DFT results

Within r²SCAN, Al$_{18}$AsN$_{17}$ in Pmc2$_{1}$ is found to have a B$_{0}$ of 196 GPa.
Within r²SCAN, La$_{2}$OTe$_{2}$ in Pmmn is found to have a B$_{0}$ of 59 GPa.
Within r²SCAN, Ni$_{3}$Pr in R$\bar{3}$m is found to have a B$_{0}$ of 130 GPa.
AlO$_{3}$Rh in P6$_{3}$/mmc was studied in r²SCAN, where its B$_{0}$ equals 246 GPa.
Sc9Al4N6 in Cmcm was studied in r²SCAN, where its B$_{0}$ equals 135 GPa.
Within r2SCAN+rVV10, BaGa$_{2}$Mg$_{2}$N$_{4}$ in P4/m is found to have a B$_{0}$ of 131 GPa.
LaCo2B2 in I4/mmm was studied in r²SCAN, where its B$_{0}$ equals 144 GPa.
Within r2SCAN+rVV10, As$_{12}$Sn$_{3}$Sr$_{14}$ in R3 is found to have a B$_{0}$ of 43 GPa.
Within r²SCAN, F$_{8}$InLiMg$_{2}$ in P2/c is found to have a B$_{0}$ of 85 GPa.
Ba$_{2}$Cu$_{2}$Te in R$\bar{3}$m was studied in PBEsol, where its B$_{0}$ equals 37 GPa.
Ni2V2O7 in P21/c was studied in r2SCAN+U, where its B$_{0}$ equals 116 GPa.
Gd2Hf2O7 in Fd-3m was studied in r²SCAN, where its B$_{0}$ equals 182 GPa.
Within r²SCAN, AlAsTeZn in Pmn2$_{1}$ is found to have a B$_{0}$ of 61 GPa.
Ca4UON4 in I4/m was studied in r²SCAN, where its B$_{0}$ equals 112 GPa.
Within r²SCAN, CuLi$_{3}$O$_{2}$ in Ibam is found to have a B$_{0}$ of 89 GPa.
Within r²SCAN, AuFe$_{3}$Pd$_{2}$ in C2/m is found to have a B$_{0}$ of 164 GPa.